| formula | space group | system | functional | mean outward shift of the defect site's first shell of neighbours [Å] | largest shift of a host atom [Å] |
|---|---|---|---|---|---|
| S2SeTeZr2 | No. 156 | neutral Se-on-Te antisite (Se_Te), 24-atom simulation cell | PBE+D3(BJ) | -0.076 | 0.240 |
| GaP | - | neutral Ga-on-P antisite (Ga_P), 32-atom simulation cell | DFT (PBEsol) | 0.064 | 0.064 |
| SSeW | No. 8 | neutral W-site vacancy (V_W) (next to 1 S and 5 Se), 24-atom simulation cell | PBE+D3(BJ) | -0.026 | 0.496 |
| MoVS2Se2 | P3m1 | neutral Mo-on-Se antisite (next to 3 V), 24-atom cell | rev-vdW-DF2 | 0.115 | 0.396 |
| AlInN2 | No. 156 | neutral Al-site vacancy (V_Al) (site 1 of 3), 36-atom simulation cell | DFT (PBEsol) | 0.420 | 0.482 |
| AsIn2Sb | No. 160 | neutral In-on-As antisite (In_As) (site 1 of 2), 32-atom simulation cell | DFT (PBEsol) | 0.100 | 0.106 |
| BiKZn | No. 129 | neutral Zn-site vacancy (V_Zn), 24-atom simulation cell | r2SCAN meta-GGA | -0.029 | 0.107 |
| Ga2S2Te | I41md | neutral Te-on-S antisite, 30-atom cell | DFT (PBEsol) | 0.036 | 0.132 |
| LuAsO4 | I41/amd | neutral Lu vacancy, 48-atom cell | r2SCAN meta-GGA | 0.089 | 0.166 |
| Al4GaInP6 | No. 21 | neutral P-site vacancy (V_P) (next to 4 Al), 24-atom simulation cell | DFT (PBEsol) | -0.158 | 0.400 |
| CoRh | No. 166 | neutral Co-site vacancy (V_Co), 32-atom simulation cell | DFT (PBE) | -0.007 | 0.028 |
| C2SiTi | No. 156 | neutral Ti-site vacancy (V_Ti) (site 3 of 4), 48-atom simulation cell | DFT (PBE) | 0.096 | 0.256 |